First-principles data

1. Si(100)-(2×1), with one H on each dimer atom, reaction Si-H* + SiHCl3 → Si-Cl* + SiH2Cl2 (ligand's swap with surface hydrogen), 1.18 nm² cell: transition-state theory on r2SCAN+rVV10 (remark: not checked against measurements) log10 reaction rate (s⁻¹ per free site, from the gas, 1 Torr, 100 °C) -16.6, log10 reaction rate (s⁻¹ per free site, from the gas, 1 Torr, 200 °C) -12.8, log10 reaction rate (s⁻¹ per free site, from the gas, 1 Torr, 300 °C) -10.3, log10 reaction rate (s⁻¹ per free site, from the gas, 1 Torr, 400 °C) -8.5, lg(k/s⁻¹) for passage over the barrier from the adsorbed state at 100 °C -8.8, lg(k/s⁻¹) for passage over the barrier from the adsorbed state at 200 °C -4.2
2. amorphous SiO2 with a surface OH concentration of 4.1 × 10¹⁴ cm⁻², etch step (*O)SiF3 + HBr(g) → *OH + SiBrF3(g) (HBr breaking the last Si-O back bond; once the site has reacted with 2 HF), Si center with bond distances of 1.56, 1.57 and 1.57 Å to F and 1.60 Å to O before reaction, 1.60 Å bond cleaved, 1.45 nm² simulation cell: transition-state theory on r2SCAN+rVV10 (remark: this method missed its lab check on barriers; a lower path may exist; one patch of a glass that a learned potential made; one site of one small amorphous model; the surface is metastable, as it has a lower form) log10 reaction rate (s⁻¹ per free site, from gas, 1 Torr, 25 °C) -13.6, log10 reaction rate (s⁻¹ per free site, from gas, 1 Torr, 250 °C) -7.0, log10 reaction rate (s⁻¹ per free site, from gas, 1 Torr, 600 °C) -3.3, log10 of the rate constant in s⁻¹ for passage from the adsorbed state through the TS at 25 °C -9.7, log10 of the rate constant in s⁻¹ for passage from the adsorbed state through the TS at 250 °C -0.5, log10 of the rate constant in s⁻¹ for passage from the adsorbed state through the TS at 600 °C 4.3